NaAlO2 (Fd-3m) / DD-r2SCANH / calculated band gap: 8.73 eV
HfO₂ (Pmn2₁, No. 31) / HSE06 / energy of formation: -3.59 eV per atom [lab value: HfO2 (monoclinic, P21/c): formation enthalpy = -1144.7 kJ/mol (298 K)]
Fr2Se2 (P-62m) / r2SCAN+rVV10 / bulk modulus: 14 GPa
Be₃SrLiF₉ (R3, No. 146) / r²SCAN / volume: 12.6 Å³ per atom
ZrTiNi4Si4 (P4/mmm) / r²SCAN / density: 6.12 g/cm³ / energy above competing phases: 41 meV/atom / cohesive energy: 5.50 eV/atom / states at Fermi level: 0.61 per eV per atom
Ba4Mn3NbO12 (R-3m) / r²SCAN / net moment: 0.50 μB per atom
Th₂GeO₆ (C2/c, No. 15) / r²SCAN / calculated least direct gap: 4.79 eV
ZrPbF₆ (Cmme, No. 67) / PBE / net moment: 0.00 μB per atom